First-principles data

crystal & symmetry & system & method & remark & result \\
\hline
GaAl2As2Sb & Imm2 & neutral Al-on-Sb antisite, 30-atom cell & hybrid DFT (HSE06) & - & theoretical maximum bandgap in the neighbourhood of the Fermi energy 0.744 eV; theoretical gap between the highest occupied and lowest unoccupied levels 0.000 eV \\
CsSiTe$_3$ & Cc & neutral vacancy on the silicon sublattice (site 1 of 2), 40-atom cell & hybrid DFT (HSE06) & - & theoretical maximum bandgap in the neighbourhood of the Fermi energy 1.732 eV; theoretical gap between the highest occupied and lowest unoccupied levels 1.732 eV \\
A15 Mo$_3$Ge & Pm-3n & gold-on-molybdenum substitution, 1 in 24 & DFT (PBEsol) & - & substitutional energy 2.52 eV \\
Fr$_2$AgAuCl$_6$ & I4/mmm & - & PET-MAD-S 1.6 (machine-learned potential) & - & K$_0$ 29 GPa \\
Ta$_8$W & I4/mmm & (100) face, 19.6 Å film & PET-OMAD-S (machine-learned potential) & - & E$_{surf}$ 2.70 J m⁻² \\
KLaZrSnO$_6$ & I-4 & - & TPSS & doubtful: it includes the strain energy of another functional's geometry & ΔH$_{mix}$ relative to KLaSn$_2$O$_6$ (I-42m) and KLaZr$_2$O$_6$ (I-42m) -13.98 meV/atom \\
Ti5Re2Mo & Pmm2 & - & DFT (r2SCAN) & - & theoretical bandgap 0.00 eV \\
CaP4 & P21/c & (010) surface, 10.3 Å film & HISS & doubtful: it includes the strain energy of another functional's geometry & E$_{surf}$ 0.92 J m⁻² \\
RhNiCu$_2$Al$_4$ & C2 & platinum-on-nickel substitution, 1 in 4 & hybrid DFT (HSE06) & - & substitutional energy -0.85 eV \\
LaY4Cu5 & P4/mmm & Zr substituting for Y (site 2 of 2), 1 in 16 & DFT (PBEsol) & - & mean density of states in a window of roughly ±0.4 eV centred on E$_F$ 0.795 states/eV per atom \\
YBiO$_2$I$_2$ & P4mm & neutral vacancy on the iodine sublattice (next to 1 Bi, 8 I, 4 O and 4 Y), 24-atom cell & DFT (LDA) & - & theoretical maximum bandgap in the neighbourhood of the Fermi energy 1.830 eV; theoretical gap between the highest occupied and lowest unoccupied levels 0.000 eV \\
Np2Rh2In & P4/mbm & (100) surface, 11.2 Å film & DFT (LDA) & - & vacuum work function 3.56 eV \\